Simulation summary

Calculations on the breaking of the W-O bond in a cluster model of WO3, WO2(OH)-OWO2OH, on reaction with F⁻ in the aqueous phase (explicit solvation by 4 further H2O, 1 mol dm⁻³ etchant, mechanism in which the metal first coordinates the new ligand) with PBE0-D3(BJ)/SMD//B3LYP-D4 (remark: this method missed its lab check; the change with temperature is unreliable; the metal has fewer neighbors than in many solids, so may react far more easily than its film; the metal may hold too few waters; ωB97M-V's barriers on metals are below measured ones; forms with a further bridge, which can be much lower, were left out) yield a decadic logarithm of the Eyring–Polanyi rate per bond in s⁻¹ at 80 °C with etchant at 1 mol dm⁻³ of 7.6. With LAK on r2SCAN geometries, we obtain for SnO2 (P42/mnm) with As on 2.08% of the Sn sites (5.7×10²⁰ cm⁻³) (periodic array of neutral dopants, at the undoped r2SCAN lattice, no spin-orbit coupling) (remark: not checked against measurements) an EV(doped) − EV(undoped) with the host cores aligned of -0.001 eV, a fraction of spectral weight preserved at the valence band edge of 99 %, an As contribution to the valence band maximum of 0.0 %, an EC(doped) − EC(undoped) with the host cores aligned of -0.191 eV, a fraction of spectral weight preserved at the conduction band edge of 93 % and a projection of the CBM state onto As of 4.2 %. Calculations on the ligand transfer F* + AlCl(CH3)2 → Cl* + AlF(CH3)2, which hands Cl to a top Hf atom (originally bonded to 6 F) on amorphous HfOF2 model (cell area 1.39 nm²) with rev-vdW-DF2//r2SCAN+rVV10 (remark: r2SCAN+rVV10 missed its lab check on barriers; a lower path may exist; one site of one small amorphous model; the barrier may be largely the molecule's release from another site) yield a reaction barrier with respect to the adsorbed reactant of 0.96 eV, an apparent activation barrier relative to the separated reactants of -0.68 eV, a reverse activation barrier relative to the adsorbed products of 1.04 eV and an Ea,overall (largest rise from any state to a later one, incl. desorption) of 1.75 eV. Calculations on a bilayer of H-WSeTe (Se-W-Te from the bottom) on H-WSeTe (Te-W-Se from the bottom) sliding from AbA BcB to AbA CaC stacking (sites lettered from the bottom, anions in capitals) with rev-vdW-DF2 (remark: not checked against measurements) yield a unit-cell parameter frozen at the single-layer value of 3.414 angstrom, a change in the electrostatic potential step (top vacuum minus bottom vacuum) of 144.6 mV, a switchable 2D polarisation (half the magnitude of the change in vertical dipole per unit area) of 0.640 pC/m, a monolayer 2D elastic constant C11 of 108.9 N/m and a monolayer 2D elastic constant C12 of 17.8 N/m. Calculations on an H atom (neighbours Zn at 1.66 Å (which has 3 O), Ga at 1.83 Å (4 O); nearest O at 2.40 and 2.54 Å) at an O vacancy holding one H (charge 0; as H on metal; the missing O was bonded to 2 Ga and 2 Zn; nearest metals Zn at 1.9 Å, Ga at 2.0 Å, Zn at 2.4 Å, Ga at 2.4 Å and Zn at 3.4 Å) in amorphous gallium zinc oxide with an atomic Ga:Zn ratio of 2:1 with LAK on r2SCAN geometries (remark: not checked against measurements; a learned potential made the glass; it may ionize in a larger cell; this form is never the stable one in HSE06) yield an isotropic hyperfine coupling a_iso(¹H) of 61.5 MHz, a principal value of A(¹H) with the smallest magnitude of 58.5 MHz, a principal ¹H hyperfine coupling constant of intermediate magnitude of 60.0 MHz and a ¹H hyperfine interaction along the principal axis of strongest coupling of 65.8 MHz. Calculations on an In dangling bond with two P and one O back bonds near the interface between Al2O3 and In-terminated InP(001) (0.4 Å into the InP from interface 2, the lower cation-terminated (001) face of InP against Al2O3, total charge 0, reaction: In-H + H′2 → In-H′ + HH′) with r2SCAN+rVV10 (remark: one path at one site in one model; the products have a lower arrangement; not checked against measurements) yield a ΔE of the final state (reference: passivated site alone at q = 0 and free H2) of 0.20 eV. With G0W0@ωB97X-D3(BJ)//ωB97X-D3(BJ), we obtain for gaseous Ru(CO)4(py) (name: tetracarbonyl(pyridine)ruthenium) (remark: not checked against measurements) an EB of occupied level 25 (numbered from the HOMO, degenerate levels grouped) of 34.0 eV. Calculations on the removal of one surface atom as GaBr(g) on initially bare GaAs(110), after adsorbing 6.7 HBr per nm² (1.35 nm² cell) with HSE06//r2SCAN+rVV10 (remark: not checked against measurements; a rebuilt layer, which a real surface needn't reach; an upper bound) yield an energy of removal at the most favourable site found, using surface ligands where any are needed of 1.82 eV. Calculations on GaN in the NaCl (B1) structure containing 8.33% lithium and 8.33% phosphorus on the metal sites (unstressed, disorder represented by a single Ga40Li4P4N48 quasirandom cell) with r2SCAN+rVV10 (remark: not checked against measurements) yield an a-axis lattice constant of 4.230 angstrom. With r2SCAN ΔSCF on r2SCAN+rVV10 geometries, we obtain for a surface F atom (bonded to 3 Y; 0.3 Å above the adsorbate-free surface's top heavy atom) beside reacted SiMe3Cl (split into C3H9Si (on O) and Cl (on Y)) on fluorinated (111) face of bixbyite-structured Y2O3 carrying 3.1 bridging fluorine atoms per square nanometer (adsorbate coverage of 0.52 per nm²) (remark: its lab check passed, but had no case like this; other products may be lower) a BE(F 1s) relative to E_vac of the surface prior to adsorption (single-line experimental calibration) of 688.27 eV. With HSE06 ΔSCF, we obtain for an Al atom (bonded to 5 O at 1.80 to 1.90 Å; 3.4 Å from the defect's centre; 4.0 Å into the amorphous Al2O3 from the interface) at an O vacancy (charge 0; 1.9 Å into the amorphous Al2O3 from the interface) in a stack of amorphous Al2O3 on (-201) β-Ga2O3 (remark: atoms' shifts narrowly missed their lab check; one small model of the interface; the glass has partly ordered; the frozen core made Al's shifts 12% off in test molecules) an Al 2p chemical shift from the average binding energy in the bulk-like region of the amorphous Al2O3 in the absence of the defect of -0.38 eV. With rev-vdW-DF2//r2SCAN+rVV10, we obtain for the reaction PH2* + H* → PH* + H2(g) (elimination from an adsorbed fragment; the group's H leaves with the other site's H) at two bonded surface atoms (Ga-PH2 and Sb-H) on otherwise clean GaSb(110) (1.58 nm² cell) (remark: not checked against measurements) a ΔE_rxn (separated products) of 0.33 eV, a reaction energy to the adsorbed products, before desorption of 0.29 eV and a desorption energy of the gaseous product of 0.04 eV. Calculations on the gas-phase dissociative electron attachment e⁻ + BMe2(NiPr2) → BMe(NiPr2)⁻ + CH3 with r2SCAN-D4//ωB97X-D3(BJ) (remark: not checked against measurements) yield a thermodynamic threshold energy at 0 K of 4.11 eV. With HSE06 on r2SCAN geometries, we obtain for an O atom (bonded to 3 Ga at 1.86 to 1.94 Å) in Ga2O3 with an amorphous structure (melt-quench model no. 8, without defects) (remark: such values missed their lab check; a learned potential made the glass) a ¹⁷O quadrupolar coupling constant C_Q of 6.87 MHz. Calculations on the lanthanum-fluorine pair (La_Hf–F_O) in monoclinic hafnium(IV) oxide (space group P21/c) (charge -1, spin 1/2, on the O site with 3 Hf at a mean 2.08 Å, about C1 symmetry, nucleus: Hf with 7 O at 2.05 to 2.23 Å, 3.36 Å from the atom with the most spin) with PBEsol on HSE06 geometries (remark: hardly checked against measurements for such a metal; this charge is never the stable one; the orbital term is left out, and may be large; the isotropic part lacks core polarization) yield a ¹⁷⁷Hf Fermi contact hyperfine interaction of 16.1 MHz and a ¹⁷⁷Hf anisotropic hyperfine parameter b (A∥ = a + 2b) of -1.13 MHz. Calculations on the reaction Ge-O + CH3OH → Ge-OCH3 + H-O of one molecule with one Ge-O bond in amorphous-phase GeO2 (mean value for 3 representative bonds) with r2SCAN+rVV10 (remark: barely checked against measurements; a learned potential made the glass; probably about 0.2 eV too low, to judge by coupled cluster on molecules; at some sites the attacked bond doesn't fully break; at some sites a higher saddle may lie on the way; at some sites it includes the molecule's move from another atom, where it may react more easily) yield a reaction barrier measured from the molecule's most stable state beside the bond of 1.27 eV.